| crystal | theory | result |
|---|---|---|
| In0.875Al0.125As0.3125Sb0.6875–Cd0.3125Mg0.6875S0.125Te0.875 heterointerface, pseudomorphic on MgS0.1875Te0.8125(110) | HSE06 + SOC | valence band offset E_v(In0.875Al0.125As0.3125Sb0.6875) − E_v(Cd0.3125Mg0.6875S0.125Te0.875) 1.110 eV; theoretical band gap E_g of In0.875Al0.125As0.3125Sb0.6875 0.199 eV; theoretical band gap E_g of Cd0.3125Mg0.6875S0.125Te0.875 2.292 eV |
| K0.5Ag0.5Ta0.5Nb0.5O3–BaxPb1−xTiO3 (x = 0.5) heterointerface, pseudomorphic on KTaO3(001) | a dielectric-dependent hybrid + SOC | valence band offset E_v(K0.5Ag0.5Ta0.5Nb0.5O3) − E_v(Ba0.5Pb0.5TiO3) -0.559 eV; theoretical band gap E_g of K0.5Ag0.5Ta0.5Nb0.5O3 3.101 eV; theoretical band gap E_g of Ba0.5Pb0.5TiO3 2.585 eV |
| SrHfO3–KNbO3 heterointerface, pseudomorphic on CaHfO3(001) | a dielectric-dependent hybrid + SOC | valence band offset E_v(SrHfO3) − E_v(KNbO3) -0.350 eV; theoretical band gap E_g of SrHfO3 6.312 eV; theoretical band gap E_g of KNbO3 2.903 eV |
| In0.0625Al0.5Ga0.4375Sb–Hg0.3125Cd0.6875S0.3125Se0.6875 heterointerface, pseudomorphic on InAs(110) | HSE06 + SOC | valence band offset E_v(In0.0625Al0.5Ga0.4375Sb) − E_v(Hg0.3125Cd0.6875S0.3125Se0.6875) 1.128 eV; theoretical band gap E_g of In0.0625Al0.5Ga0.4375Sb 1.061 eV; theoretical band gap E_g of Hg0.3125Cd0.6875S0.3125Se0.6875 0.950 eV |